First-principles data

Crystal & Symmetry & System & Theory & Result \\
\hline
SnScSbTe$_4$ & R3m & -2% uniaxial deformation along [0001] & HSE06 & computed band gap E$_g$ 0.55 eV \\
HfZrMoPd & P4mm & - & HSE06 & mean atomic volume 18.3 A^3/atom \\
Ca$_5$Pd intermetallic & P$\bar{6}$2m & - & r²SCAN & mean atomic volume 33.6 A^3/atom \\
W4CuGa & I422 & - & PBEsol & lowest Γ-point phonon frequency excluding acoustic modes (imaginary reported as negative) 70.84 cm^-1 \\